Simulation summary

Calculations on the etch step F2(g) → F (on a further Si) + F (on the site's own Si), with the surface's Ge-Si and Si-Ge parted (the first reaction of F2 near the Si-Si back bond of (*Ge)(*Si)SiF2; once the site has reacted with 1 F2) on Si0.5Ge0.5(100)-(2×1), with one F on each dimer atom (at a site with one Si that starts bonded to F at 1.59, F at 1.59, Si at 2.34 and Ge at 2.38 Å, 1.22 nm² cell) with r²SCAN+rVV10 (remark: one random arrangement of the alloy; the saddle may be that of another motion) yield a F-F distance at the transition state (a bond that the reaction breaks) of 1.42 Å. Calculations on the etch step F2(g) → F (on the site's own Si and its neighbour Si) + F (on the site's own Si), with the surface's Si-Si parted (the first reaction of F2 near the Si-Si back bond of (*Si)(*SiF)SiF2; once the site has reacted with 1 F2) on Si(110), with one F on each top Si atom (1.25 nm² cell) with r²SCAN+rVV10 yield a F-F distance at the transition state (a bond that the reaction breaks) of 1.45 Å.